Computed values

With PBE+rVV10L, we obtain for La2Y2ScAl3O12 (P-4) (remark: doubtful: it includes the strain energy of another functional's geometry) a mixing energy relative to LaYAl₂O₆ and LaYSc₂O₆ in the I4̄2m structure of 7.446 meV atom⁻¹.